Computed values

| Formula | System | Method | Remark | Reacting H···C separation at the transition state [Å] | Reacting Ru···O separation at the transition state [Å] | Reacting O···H separation at the transition state [Å] | Reacting Ru···C separation at the transition state [Å] |
|---|---|---|---|---|---|---|---|
| amorphous SiO2 with 4.1 OH per nm² | reaction O-H* + Ru(cymene)(chd) → O-Ru(chd)(cymene·H)* (Ru(cymene)(chd) = (1,3-cyclohexadiene)(p-cymene)ruthenium) at a full inhibitor layer of acetic acid (bound by AcOH + OH* → C2H3O2* + H2O; 3.4 per nm²), 1.45 nm² cell | r2SCAN+rVV10 | an unconfirmed saddle; one patch of a glass that a learned potential made; the slab has a lower form | 1.42 | 2.49 | 1.34 | 2.21 |